DFT results

The oxygen self-interstitial ($\mathrm{O_{i}}$) in Sn$_2$TiO$_4$ (P4$_2$/mbc) was studied in r2SCAN with HSE06 band edges (remark: further charges may be stable), where its (0/-2) CTL above the VBM equals 1.04 eV and its (0/-2) CTL below the CBM equals 0.92 eV.
Within HSE06, Ca on Pd's site in Ca2PdO4 (Pbam) (remark: further charges may be stable) is found to have a (-1/-2) CTL above the VBM of 0.82 eV and a (-1/-2) CTL below the CBM of 1.62 eV.
Within PBE0, a tungsten-on-hafnium substitution paired with the hafnium vacancy (WHf–VHf) in ordered Hf$_{0.5}$Zr$_{0.5}$O$_2$ (Pc) (compositionally ordered alloy) (remark: the host may rearrange around W_Hf–v_Hf(+1); W_Hf–v_Hf can rearrange into a lower defect; a level of W_Hf–v_Hf may be missing) is found to have a (+1/-2) CTL above the VBM of 2.02 eV.
Within HSE06, Sb on Te's site in LiVO2(TeO3) (P212121) is found to have a (+1/-1) CTL above the VBM of 1.85 eV and a (+1/-1) CTL below the CBM of 2.17 eV.
Within HSE06, La on Ca's site in CaB2C2 (I4/mcm) is found to have a (+1/0) CTL above the VBM of 0.97 eV and a (+1/0) CTL below the CBM of 0.03 eV.
A nitrogen-on-oxygen substitution (NO) in chromatite (CrCaO$_4$) was studied in HSE06, where its (+3/+2) CTL above the VBM equals 0.93 eV, its (+3/+2) CTL below the CBM equals 2.77 eV, its (0/-1) CTL above the VBM equals 2.36 eV and its (0/-1) CTL below the CBM equals 1.33 eV.
Within r2SCAN with HSE06 band edges, Mo vacancy in wolframite-type MgMoO4 (P2/c) is found to have a (-1/-2) CTL above the VBM of 2.80 eV, a (-1/-2) CTL below the CBM of 1.15 eV, a (-2/-3) CTL above the VBM of 3.42 eV, a (-2/-3) CTL below the CBM of 0.52 eV, a (-3/-6) CTL above the VBM of 3.84 eV and a (-3/-6) CTL below the CBM of 0.11 eV.
Within HSE06, a chlorine-on-fluorine substitution (ClF) in C$_{32}$H$_{28}$F$_6$N$_8$O$_4$Zn (P$\bar{1}$) (site multiplicity 2, Wyckoff letter i, coordinates 0.5, 1.0, 0.66) is found to have a (0/-1) CTL above the VBM of 4.55 eV, a (0/-1) CTL below the CBM of 0.72 eV, a (-1/-2) CTL above the VBM of 5.00 eV and a (-1/-2) CTL below the CBM of 0.27 eV.